* CuGaSeTe (I212121): r2SCAN cell parameter a 5.819 Å, cell length b 5.845 Å, c-axis lattice parameter 11.54 Å, density 5.752 g/cm^3, average distance from each atom to its closest neighbor 2.475 Å, shortest Ga–neighbor distance in the first coordination shell 2.471 Å
* InAlPAs (Cc, monoclinic): HSE06 ΔHf -0.51 eV per atom